Simulation summary

ωB97M-V/SMD//B3LYP-D4 gives the aqueous cleavage of the Zr-N bond of Zr(OH)3-NHZr(OH)3 (a cluster model of the oxidised surface of a nitride of Zr) by HCl (3 further explicit waters, etchant at 1 mol/L, its parts already together, a path on which the metal first binds the new group) (remark: this method missed its lab check; the change with temperature is unreliable; rough, as its top isn't a saddle; the metal has fewer neighbors than in many solids, so may react far more easily than its film; the metal may hold too few waters; ωB97M-V's barriers on metals are below measured ones; forms with a further bridge, which can be much lower, were left out) a maximum Gibbs energy rise from the reactants or any minimum to a later transition state at 80 °C of 69.9 kJ/mol and a log10 of the Eyring rate constant per bond (s⁻¹) at 80 °C and 1 M preassociated etchant of 2.5.
PBEsol gives a stack of monoclinic HfO2(010) between W(110) electrodes with 5.6 more O per nm² (remark: one small model of the interface) a Bader electron transfer from oxide to electrode per interface area of -6.94 per nm².
r2SCAN gives an oxygen vacancy near the a-Al₂O₃/β-Ga₂O₃(2̄01) interface (1.1 Å into the amorphous Al2O3 from interface 1, total charge +2, reaction: H in the O vacancy + H on a nearby anion → the vacancy + H2) (remark: one path at one site in one model; the reactants have a lower arrangement; not checked against measurements) an E_a (forward) of 0.41 eV.
RPBE gives an adsorbed platinum cluster of 4 atoms on clean ZrN(100) (unreacted on the surface) (remark: the same calculation in r2SCAN+rVV10 missed its lab check; the program warned about an electronic state) an energy of the heaped or upright form less the flat-lying form of 0.77 eV.
B3LYP-D4/C-PCM gives the second intermediate in the aqueous cleavage of the Si-O bond of Si(OH)3-OCH3 (a cluster model of deposited SiO2) by water (3 further explicit waters, in pure water, associative path; at this point: adduct) a silicon–oxygen separation along the bond to the leaving group of 2.059 Å.
ωB97X-D3(BJ) predicts that gaseous CH2CHO (name: vinoxy radical) has a Hirshfeld partial charge on the CH₂ unit of 0.11 e, a Hirshfeld partial charge on the CH unit of 0.13 e, a Hirshfeld charge q(O) of -0.23 e, a Hirshfeld spin population on the CH₂ group of 0.69, a Hirshfeld spin population on the CH group of 0.02 and an O Hirshfeld spin population of 0.30.
rev-vdW-DF2 predicts that Ru(cyclo[CCHCHCHCH])/Ru(101̄1) has a shortest adsorbate-surface Ru-Ru bond length of 2.37 Å, a d_min(C–Ru), adsorbate C to surface Ru of 2.15 Å, a d(Ru–C) in the adsorbate of 2.01 Å and a maximum C-C bond length within the adsorbate of 1.48 Å.
rev-vdW-DF2 gives the bimolecular surface reaction of Al(CH₃)₂ and MoO₂Br₂ adsorbates to Al(CH₃)₂Br and MoO₂Br adsorbates on the (111) face of molybdenum (remark: the barrier may be too low, as DFT didn't follow the whole path) a Mo–Br distance in the transition state, breaking bond of 3.49 Å, a d(Al–Br) at the transition state for the incipient bond of 2.95 Å, a magnitude of the imaginary frequency at the transition state in the rigid-slab approximation of 42 cm^-1, a Q_ads^TS (Bader, net) of -1.83 e and a zero-point energy contribution to the forward activation barrier of 0.01 eV.
binary-encounter-Bethe (BEB) theory on Hartree-Fock orbitals with an ωB97M-V threshold gives gaseous SiF2 (name: silicon difluoride) (remark: not checked against measurements) a total ionisation cross section σ_ion for 100 eV electrons of 4.47 Å², a total ionisation cross section σ_ion for 200 eV electrons of 3.90 Å², a total ionisation cross section σ_ion for 500 eV electrons of 2.49 Å² and a total ionisation cross section σ_ion for 1000 eV electrons of 1.57 Å².
HSE06 on r2SCAN geometries gives interstitial K in amorphous GeO₂ (q = +1 e, averaged over the simulation cells) (remark: not checked against measurements; a learned potential made the glass) a migration barrier over 10 Å from the lowest-energy site of 0.64 eV.
B2GP-PLYP-D3(BJ)//ωB97X-D3(BJ) predicts that O-atom loss on electron ionization of gaseous MnO₂F (products: MnOF⁺ + O + 2 e⁻) (remark: not checked against measurements; a ground state's spin is unsure; spin-contaminated) has a 0 K thermochemical threshold energy of 14.67 eV.
r2SCAN predicts that a Ga atom (bonded to 5 O; 3.38 Å from the defect) at an O vacancy holding two H (charge 0; as two H on metals; the missing O was bonded to 2 In and 1 Zn; nearest metals In at 2.0 Å, In at 2.4 Å, Zn at 3.2 Å, Ga at 3.3 Å and Ga at 3.6 Å) in amorphous InGaZnO₄ (remark: such values missed their lab check; a learned potential made the glass; the sign means little, as η is near 1) has a ⁷¹Ga QCC (C_Q) of -17.7 MHz and a quadrupole asymmetry parameter η of 0.91.
RPBE on r2SCAN+rVV10 geometries predicts that individual Re atom on free-standing graphene with a pore-6 defect (six atoms of one ring removed) and 6 O substitutionals on the rim sites (remark: the same calculation in r2SCAN+rVV10 missed its lab check) has an E_TS for penetration vs. adatom on the pristine sheet of 0.45 eV.
rev-vdW-DF2//r2SCAN+rVV10 predicts that HfCl4 adsorbed on a full inhibitor layer of 2,2,6,6-tetramethyl-3,5-heptanedione (enol) (bound by Hthd + OH* → C11H19O2* + H2O; 1.7 per nm²) on amorphous HfO₂ film surface with an areal OH density of 6.7/nm² (1.19 nm² periodic slab model) (remark: not checked against measurements; one patch of a glass that a learned potential made) has a ΔE_ads for the molecularly adsorbed state (negative = stable) of -0.35 eV.
RPBE//r2SCAN+rVV10 gives the reaction O-H* + ZnMe2 → O-ZnMe* + CH4 (first ligand exchange) on hydroxylated bixbyite In₂O₃(111) (3.4 bridging OH nm⁻²) (1.78 nm² simulation cell) (remark: not checked against measurements) an adsorption energy before reaction (negative if bound) of 0.21 eV, an E_rxn (separated products vs. separated reactants) of -0.17 eV, a reaction energy from separated reactants to separated products, best site found of -0.99 eV, a reaction energy excluding product desorption (separated reactants to adsorbed products) of 0.00 eV and a desorption energy of the gas-phase product of -0.17 eV.
r2SCAN+rVV10 gives Hf(OMe)4 adsorbed on amorphous SiO2 with 4.1 OH per nm² (molecular adsorbate, areal density 0.69 nm⁻²) (remark: this method missed its lab check; one small patch, and a learned potential made the glass; counts from the monomer, though the vapour can be largely dimers; the surface is metastable, as it has a lower form) an electronic adsorption energy ΔE_ads, exothermic negative of -1.39 eV.